Crystal; System; Theory; Remark; Result
Ge(111), with one H on each top Ge atom; etch step (*Ge)GeH2F → *GeF + GeH2(g) (GeH2 leaving), 1.25 nm² cell; HSE06-D3(BJ)//r²SCAN+rVV10; "r2SCAN+rVV10 missed its lab check on barriers; the products lie above the transition state; the saddle covers only part of the step"; "energy barrier 1.72 eV; overall Ea (max. rise from any state to a later one, incl. desorption) 2.47 eV"
α-cristobalite SiO2(101) surface with 4.9 single silanol groups/nm²; reaction O-H* + InEt3 → O-InEt2* + C2H6 (first ligand exchange), simulation box cross-sectional area: 1.63 nm2; r²SCAN+rVV10; this method missed its lab check on barriers; "activation energy Ea measured from the adsorbed state 0.51 eV; energy of the transition state with respect to the infinitely separated reactants -0.53 eV; reverse barrier height measured from the adsorbed product state 1.88 eV; overall Ea (max. rise from any state to a later state, incl. desorption) 0.51 eV"
diamond(100)-(2×1) with 1 H per dimer carbon (2 per dimer); etch step (*C)2(*CH)CH + HCl(g) → (*C)2(*CH)CCl + H2(g) (HCl replacing H), simulation box with 1.01 nm² in-plane area; rev-vdW-DF2//r²SCAN+rVV10; r2SCAN+rVV10 missed its lab check on barriers; "Ea (from the adsorbed state) 3.03 eV; ETS (relative to separated reactants) 2.90 eV; activation energy of the reverse reaction starting from the adsorbed products 2.45 eV; overall Ea (max. rise from any state to a later one, incl. desorption) 3.03 eV"
otherwise adsorbate-free AlAs(110) surface; "reaction C(CH3)3* → H* + CH2C(CH3)2(g) (β-hydride elimination; the group's β H atom goes to the Al atom that bore the alkyl) at two bonded surface atoms (Al-C(CH3)3 and bare As), slab model with a 1.36 nm² lateral cell"; HSE06-D3(BJ)//r²SCAN+rVV10; "not checked against measurements; a lower path may exist; the saddle covers only part of the step"; "activation barrier 1.44 eV; reverse reaction barrier relative to the adsorbed product state 0.57 eV"
H/Si0.5Ge0.5(100)-(2×1) at a coverage of one H on each dimer atom; etch step (*Si)2(*SiH)Ge(OH) + H2O(g) + H2O(g) → (*Si)2Ge(OH)2 + *SiH2 + H2O(g) (H2O breaking the Ge-Si dimer bond, with a second H2O as the proton's relay), attack on the 2.46 Å bond of the Ge with pre-reaction bonds to O (1.81 Å) and Si (2.40, 2.41, 2.46 Å), in a cell of 1.22 nm²; r²SCAN+rVV10; "this method missed its lab check on barriers; a lower path may exist; one random arrangement of the alloy; the saddle may be that of another motion"; "Ea (from the adsorbed state) 1.59 eV; ETS (relative to separated reactants) 0.56 eV; activation energy of the reverse reaction starting from the adsorbed products 1.25 eV"
3C-SiC(001) (2×1), H-covered apart from the site; "reaction N2(g) → N2* (addition to dangling bonds; one N atom bonds to each site) at the two atoms of one dimer (bare Si and bare Si), slab model with a 1.52 nm² lateral cell"; HSE06-D3(BJ)//r²SCAN+rVV10; "r2SCAN+rVV10 missed its lab check on barriers; no saddle was found"; "Ea from the adsorbed state 0.60 eV; overall barrier height, largest energy difference between any state and a later, higher one 0.60 eV"
otherwise H-covered Si(001)-2×1; "reaction C3H7* → H* + C3H6(g) (β-hydride elimination; the group's β H atom goes to the Si atom that bore the alkyl) at the two atoms of one dimer (Si-C3H7 and Si-H), 2.36 nm² cell"; r²SCAN+rVV10; not checked against measurements; "activation energy 3.21 eV; reverse barrier height measured from the adsorbed product state 1.81 eV"
hydroxylated monoclinic HfO2(-111), with 2.3 terminal OH and 2.3 bridging OH per nm²; reaction O-H* + SnI4 → O-SnI3* + HI (first ligand exchange), simulation box cross-sectional area: 1.31 nm2; RPBE//r²SCAN+rVV10; r2SCAN+rVV10 missed its lab check on barriers; "forward barrier, largest rise from a minimum to a saddle point 0.92 eV; energy of the transition state with respect to the infinitely separated reactants 1.41 eV; Ea,rev from an intermediate 0.65 eV; overall Ea (max. rise from any state to a later state, incl. desorption) 1.41 eV"